When a free-standing 2D crystal of ZrSnSe4 is calculated with PBEsol, the work function φ is 5.84 eV.